Computed values

ordered Ga₀.₇₅Al₀.₂₅Sb (R3m) | PET-OMAD-S (machine-learned potential) | energy of formation -0.12 eV per atom
high quartz (silicon(IV) oxide) | SevenNet-0+D3(BJ) (machine-learned potential) | energy of formation -2.85 eV per atom [experiment: SiO2 (α quartz, P3121): formation enthalpy = -911 kJ/mol, or -3.15 eV/atom (298.15 K)]
Ag2YInSe4 (I-4) | revPBE | energy of formation -0.73 eV per atom
NbAs (Fm-3m) | SevenNet-l3i5 (machine-learned potential) | energy of formation -0.41 eV per atom